DFT results

Ga2InTeSe2 [P3m1] ((0001) in-plane biaxial strain of +3.6%, no out-of-plane cell relaxation) was studied in rVV10, where its lowest ω_opt(Γ) (< 0 if imaginary) equals 13.09 cm^-1. LaPb2S3 [P-3m1] was studied in r²SCAN, where its lowest ω_opt(Γ) (< 0 if imaginary) equals 41.93 cm^-1. MAX-phase AlTi2N (+1% biaxial strain parallel to (0001)) was studied in r²SCAN, where its lowest ω_opt(Γ) (< 0 if imaginary) equals 108.3 cm^-1. GaIn3Sc4Sr4 [I4mm] (uniaxial [110] strain of +1%) was studied in r²SCAN, where its lowest ω_opt(Γ) (< 0 if imaginary) equals 59.78 cm^-1. Within r2SCAN+D3(BJ), SnS2 (tin(IV) sulfide) [R-3m] (+1.6% biaxial strain parallel to (0001)) is found to have a lowest ω_opt(Γ) (< 0 if imaginary) of 23.87 cm^-1. Zn2Y3 [Cmmm] was studied in PET-OMAD-S (machine-learned potential), where its lowest ω_opt(Γ) (< 0 if imaginary) equals 75.61 cm^-1. TiNbVW [F-43m] (-1.5% biaxial strain in the (001) plane) was studied in vdW-DF3-opt2, where its lowest ω_opt(Γ) (< 0 if imaginary) equals 158.2 cm^-1. AgY2Ge [Amm2] was studied in MACE-MPA-0 (machine-learned potential), where its lowest ω_opt(Γ) (< 0 if imaginary) equals 78.59 cm^-1. Al6Cu2RhPt3 [I4mm] (+1% biaxial strain parallel to (001)) was studied in GGA-PBEsol, where its lowest ω_opt(Γ) (< 0 if imaginary) equals 36.77 cm^-1. Within PET-OMAD-S (machine-learned potential), Ag2Li2SeTe [P-6m2] is found to have a lowest ω_opt(Γ) (< 0 if imaginary) of -75.16 cm^-1. Within PET-OMat-S (machine-learned potential), L12 InPt3 [Pm-3m] is found to have a lowest ω_opt(Γ) (< 0 if imaginary) of 93.36 cm^-1. AlTiO3 [R-3] (with the lattice vectors of TiRuO3) was studied in r²SCAN, where its lowest ω_opt(Γ) (< 0 if imaginary) equals -1232 cm^-1. Within GGA-PBEsol, CdMgGe2P3As [P1] (+4.5% uniaxial deformation along [010], cell otherwise fixed) is found to have a lowest ω_opt(Γ) (< 0 if imaginary) of 69.78 cm^-1. Within HSE, BSi2As [I-42d] (+0.5% biaxial strain parallel to (100)) is found to have a lowest ω_opt(Γ) (< 0 if imaginary) of 157.7 cm^-1. Within GGA-PBEsol, La2S2Se [Immm] is found to have a lowest ω_opt(Γ) (< 0 if imaginary) of 50.90 cm^-1, a direction-averaged optical dielectric constant of 5.899, an average κL at 300 K of 5.127 W m⁻¹ K⁻¹, an average κL at 300 K (isotopically pure) of 5.165 W m⁻¹ K⁻¹ and a long-wavelength index of refraction (isotropic average) of 2.429. Pb4MgSe4Te [Imm2] (on the lattice of Hg4MgSe4Te) was studied in r²SCAN, where its lowest ω_opt(Γ) (< 0 if imaginary) equals -78.54 cm^-1. bismuthinite (bismuth(III) sulfide) (uniaxial [001] strain of -1.6%) was studied in r2SCAN+D3(BJ), where its lowest ω_opt(Γ) (< 0 if imaginary) equals 18.08 cm^-1. Within SevenNet-l3i5 (machine-learned potential), GaIn2Ag3O6 [C2/m] is found to have a lowest ω_opt(Γ) (< 0 if imaginary) of 54.22 cm^-1. ZnSnSeTe [P6_3mc] was studied in rVV10, where its lowest ω_opt(Γ) (< 0 if imaginary) equals 13.51 cm^-1. LiZnPO4 [I-4] (+1% uniaxial strain along [100], other dimensions held) was studied in GGA-PBEsol, where its lowest ω_opt(Γ) (< 0 if imaginary) equals 166.1 cm^-1, its direction-averaged optical dielectric constant equals 2.741 and its long-wavelength index of refraction (isotropic average) equals 1.655. Sb2GaP3 [R3] (on the lattice of In2GaP3) was studied in PET-OMat-S (machine-learned potential), where its lowest ω_opt(Γ) (< 0 if imaginary) equals -48.94 cm^-1. Within MACE-MPA-0 (machine-learned potential), Hg2Mg2STe3 [R3m] is found to have a lowest ω_opt(Γ) (< 0 if imaginary) of 20.74 cm^-1. GaIn3N2SbP [Cm] was studied in r²SCAN, where its lowest ω_opt(Γ) (< 0 if imaginary) equals 47.41 cm^-1. K5BrI4 [I4/mmm] was studied in r²SCAN, where its lowest ω_opt(Γ) (< 0 if imaginary) equals 19.93 cm^-1, its direction-averaged optical dielectric constant equals 2.671, its long-wavelength index of refraction (isotropic average) equals 1.634 and its linear birefringence (e-ray index minus o-ray index) equals -0.002. Mg2Cd3Se5 [R3m] (+1.2% [1-100]/[11-20] shear strain) was studied in GGA-PBEsol, where its lowest ω_opt(Γ) (< 0 if imaginary) equals 25.11 cm^-1. W3Te5S [Cm] was studied in rVV10, where its lowest ω_opt(Γ) (< 0 if imaginary) equals 27.37 cm^-1. Within HSE, Ti2MgO4 [Fd-3m] (uniaxial [001] strain of +1%) is found to have a lowest ω_opt(Γ) (< 0 if imaginary) of -78.40 cm^-1. ZnMgS2 [I-42d] (uniaxial [110] strain of +3%) was studied in r²SCAN, where its lowest ω_opt(Γ) (< 0 if imaginary) equals 105.0 cm^-1. Kr (krypton) [Pm-3n] was studied in optPBE-vdW, where its lowest ω_opt(Γ) (< 0 if imaginary) equals 18.55 cm^-1. AlAg8 [I4/mmm] (+1.5% biaxial strain parallel to (110)) was studied in GGA-PBEsol, where its lowest ω_opt(Γ) (< 0 if imaginary) equals 78.12 cm^-1. Within SevenNet-0+D3(BJ) (machine-learned potential), 3R-molybdenum disulphide [R3m] (+3% uniaxial deformation along [11-20], cell otherwise fixed) is found to have a lowest ω_opt(Γ) (< 0 if imaginary) of 226.5 cm^-1. Al2NbTi3C2 [P3m1] was studied in PET-OMat-S (machine-learned potential), where its lowest ω_opt(Γ) (< 0 if imaginary) equals 88.87 cm^-1.